Calculated properties

| Formula | Space group | Theory | Result |
|---|---|---|---|
| tetragonal ScHf$_3$Ni$_{12}$ | P4/mmm, No. 123 | r2SCAN | ⟨V$_{Bader}$⟩(Sc) 9.3 Å^3; ⟨V$_{Bader}$⟩(Hf) 11.9 Å^3; ⟨V$_{Bader}$⟩(Ni) 12.9 Å^3 |
| tetragonal Sc$_3$NbRu$_4$ | I4/mmm, No. 139 | r2SCAN | ⟨V$_{Bader}$⟩(Sc) 9.8 Å^3; ⟨V$_{Bader}$⟩(Nb) 13.8 Å^3; ⟨V$_{Bader}$⟩(Ru) 21.4 Å^3 |
| orthorhombic NiRhAl$_2$ | Pmma, No. 51 | r2SCAN | ⟨V$_{Bader}$⟩(Ni) 17.3 Å^3; ⟨V$_{Bader}$⟩(Rh) 21.8 Å^3; ⟨V$_{Bader}$⟩(Al) 5.5 Å^3 |
| orthorhombic Sr$_3$Ag$_3$Ga$_8$ | Immm, No. 71 | r2SCAN | ⟨V$_{Bader}$⟩(Sr) 18.4 Å^3; ⟨V$_{Bader}$⟩(Ag) 22.2 Å^3; ⟨V$_{Bader}$⟩(Ga) 21.3 Å^3 |